When the gas-phase dissociative ionization e⁻ + chd → C6H7 (SMILES [CH]1C=CC=CC1) + H⁺ + 2 e⁻ (parent molecule: 1,3-cyclohexadiene) is calculated with CCSD(T)//ωB97X-D3(BJ), the thermochemical threshold energy at 0 K is 16.83 eV.
We ran rev-vdW-DF2 on the band of the O-H stretch of OH bonded to two Al (the 2nd highest in wavenumber of 3 such; one mode per cell) on amorphous Al2O3 with a surface OH density of 7.2 nm⁻² (computational cell 1.1 nm² in area) (remark: one small patch, and a learned potential made the glass) and found that its mean length of the stretching bonds is 0.978 Å.
When As substituting for Si at the (110) twin boundary in MnP-type NiSi (substituting on the most compressed Si site, one solute atom per 0.68 nm²) is calculated with r2SCAN (remark: not checked against measurements), the segregation energy from a substitutional site in bulk NiSi (negative if bound) is 0.28 eV.
When one Ru atom on free-standing pristine monolayer 1H-MoTe2 is calculated with r2SCAN+rVV10 (remark: not checked against measurements; a trap on the path costs more to leave), the barrier to pass through the sheet from where it lands is 0.66 eV.
When a C atom (bonded to 3 F and C; C-F 1.34 to 1.35 Å, C-C 1.52 Å) of intact adsorbed hexafluoroacetylacetone (enol) on clean Rh(111) surface (surface concentration Γ = 1.01 nm⁻²) is calculated with RPBE ΔSCF on r2SCAN+rVV10 geometries (remark: not checked against measurements), the core-level C 1s binding-energy shift (relative to C bonded to 3 F and C in gaseous Hhfac, 1.32, 1.34, 1.35 and 1.54 Å from its heavy neighbours, after adding the adsorbate-free surface's work function) is -2.50 eV.
We ran RPBE//rev-vdW-DF2 on CH3NH(ads) → CH3N(ads) + H(ads) on Al-terminated γ-TiAl(110) and found that its activation barrier from the adsorbed reactant is 1.04 eV.
We ran HSE06 on HfPdGe (hafnium palladium germanide) (P21/m) (relaxed using the r2SCAN functional, b the shortest axis and c the longest) and found that its product ρλ of resistivity and mean free path (constant mean free path, from the conductivity's mean over directions) is 54.6 ×10⁻¹⁶ Ω m².
When gaseous InMe3(SMe2) (name: (dimethyl sulfide)trimethylindium) is calculated with ωB97X-D3(BJ), the Hirshfeld charge on the In atom is 0.45 e, the Hirshfeld charge on each methyl ligand is -0.23 e and the Hirshfeld charge on the dimethyl sulfide ligand is 0.26 e.
When wurtzite AlN with Sc on 41.7% of the cation sites, with the dopants filling whole columns along c (stress-free, Al28Sc20N48 cell) is calculated with LDA, the longitudinal sound speed along c at open circuit is 8.21 km/s.
When an O atom (bonded to 2 Si at 1.61 to 1.62 Å with an angle of 170°; 2.3 Å from the defect's centre; 2.1 Å into the amorphous SiO2 from the interface) at an O vacancy (charge 0; 0.2 Å into the amorphous SiO2 from the interface) in a stack of structural model 2 of SiO2 on (001)-oriented Si is calculated with PBEsol ΔSCF on HSE06 geometries (remark: atoms' shifts narrowly missed their lab check; one small model of the interface), the core-level O 1s binding-energy shift (relative to the mean line inside the amorphous SiO2 without the defect) is -0.49 eV, the initial-state part of the O 1s shift (relative to the mean line inside the amorphous SiO2 without the defect) is 0.11 eV and the final-state (screening) part of the O 1s shift (relative to the mean line inside the amorphous SiO2 without the defect) is -0.60 eV.
When Mo_2 on O-terminated TiN(111), O filling every site of the next N layer (minimum-energy piled-up or vertical arrangement) is calculated with r2SCAN+rVV10 (remark: an idealized termination), the shortest Mo-Mo distance within the cluster is 1.99 Å, the shortest distance to a surface O atom is 2.23 Å, the net Bader charge on the cluster is 1.03 e, the net Hirshfeld spin moment on the cluster is 1.6 μB and the adhesion energy against the free cluster frozen in this shape (positive if bound) is 2.37 eV.
When anion dissociation (RuOCl⁻ → RuO⁻ + Cl, gas phase) is calculated with ωB97M-V//ωB97X-D3(BJ) (remark: not checked against measurements), the dissociation energy at 0 K is 4.85 eV.